Computed values

At the r²SCAN+rVV10 level, AgTcCl4 (P-1) shows an Ag 4d PDOS per atom integrated over occupied states of 9.9, a silver 4d band centre (filled states only, valence band top at zero) of -1.75 eV, a Tc 4d PDOS per atom integrated over occupied states of 5.4, a technetium 4d band centre (filled states only, valence band top at zero) of -3.04 eV, a Cl 3p PDOS per atom integrated over occupied states of 5.4 and a chlorine 3p band centre (filled states only, valence band top at zero) of -2.74 eV. At the r²SCAN level, tetragonal FeMnNb6 (I4/mmm) shows a Nb 4d PDOS per atom integrated over occupied states of 4.3, a band center ε_4d − EF of occupied Nb states of -1.94 eV, a Mn 3d PDOS per atom integrated over occupied states of 5.7, a band center ε_3d − EF of occupied Mn states of -2.23 eV, a Fe 3d PDOS per atom integrated over occupied states of 6.7 and a band center ε_3d − EF of occupied Fe states of -2.35 eV. At the r²SCAN level, tetragonal In2Cu4VTi (P4/mmm) shows a Ti 3d PDOS per atom integrated over occupied states of 3.0, a band center ε_3d − EF of occupied Ti states of -2.13 eV, a V 3d PDOS per atom integrated over occupied states of 4.0, a band center ε_3d − EF of occupied V states of -1.66 eV, a Cu 3d PDOS per atom integrated over occupied states of 9.7 and a band center ε_3d − EF of occupied Cu states of -3.72 eV. According to r²SCAN, CuZn2GaSe4 (R3m) has a Ga 4p PDOS per atom integrated over occupied states of 1.6, a Se 4p PDOS per atom integrated over occupied states of 4.8 and a band center ε_4p − EF of occupied Se states of -4.41 eV.